Calculations on the silicon vacancy at the palladium-terminated (11-20) face of Pd$_{2}$Si in the Fe$_{2}$P structure (unreconstructed surface, lowest-energy termination) with RPBE + transition-state theory with r²SCAN vibrations (remark: the same calculation in r2SCAN missed its lab check on pure metals' adatoms; its lowest form is Pd vacancy plus Pd on Si's site; the vibrations may not be converged with the k-points; a lower path may exist; this ideal face wouldn't be stable in equilibrium; the crystal distorts easily, so it may depend on the cell; may be far off, as the crystal is nearly unstable) yield a log10 of the defect's own diffusion coefficient in cm²/s at 300 °C (across [001]) of -9.5, a log10 of the surface mass-transport diffusivity δD in cm³/s at 100 °C (across [001], stoichiometric crystal) of -36.5, a log10 of the surface mass-transport diffusivity δD in cm³/s at 300 °C (across [001], stoichiometric crystal) of -28.0 and a log10 of the surface mass-transport diffusivity δD in cm³/s at 400 °C (across [001], stoichiometric crystal) of -25.6.
With RPBE + transition-state theory with r²SCAN vibrations, we obtain for interstitial Mo in MoSi2 (space group I4/mmm) (remark: the same calculation in r2SCAN missed its lab check on diffusion in compounds; its lowest form is Mo on Si's site plus Si interstitial; a lower path may exist) a log10 of the defect's own diffusion coefficient in cm²/s at 300 °C (in the basal plane) of -11.8.